[ωB97X-D3(BJ)] gas-phase oxidative addition NbCp(CO)3 + SiH2Cl2 → NbH(SiHCl2)Cp(CO)3: reaction entropy change ΔS at 298 K and a pressure of 1 bar = -177.0 J/(mol K), zero-point energy correction to the reaction enthalpy = 1.8 kJ mol⁻¹
[G0W0@ωB97X-D3(BJ)//ωB97X-D3(BJ)] gaseous SnMeCl, name: chloro(methyl)tin (remark: not checked against measurements): binding energy of occupied level 2 counted down from the HOMO, degenerate levels counted once = 11.3 eV, binding energy of occupied level 3 counted down from the HOMO, degenerate levels counted once = 11.7 eV, binding energy of occupied level 4 counted down from the HOMO, degenerate levels counted once = 14.2 eV, binding energy of occupied level 5 counted down from the HOMO, degenerate levels counted once = 15.2 eV, binding energy of occupied level 6 counted down from the HOMO, degenerate levels counted once = 22.2 eV, binding energy of occupied level 7 counted down from the HOMO, degenerate levels counted once = 24.1 eV
[r2SCAN+rVV10] a shorted capacitor of wurtzite Al0.67Sc0.33N (0001) between Pt(111) electrodes, 8 cation planes thick, ordered alloy with zigzag chains of the rarer cation, fcc Pt strained to fit the film, abrupt single-domain model, with Ga in place of all the outermost cations at its top interface, polarized toward the top interface (remark: not checked against measurements): out-of-plane polarisation at the film centre normalised to the bulk value = 101 %
[harmonic transition-state theory on optB88-vdW//rev-vdW-DF2] Si3H8* → SiH3SiHSiH3* + H* on Co/Si-terminated CoSi(100) with 3.2 Me-amd per nm², 1.56 nm² cell, Me-amd: N,N'-dimethylacetamidinate (remark: the same calculation in rev-vdW-DF2 missed its lab check on clean surfaces' barriers; the layer rearranges into a lower form than its reference; the layer has a lower arrangement that the search missed; the barrier may be far too high, as the path may not begin at the reactant's lowest pose): log10 of the backward rate constant in site⁻¹ s⁻¹ at 300 °C and unit coverages = 2.9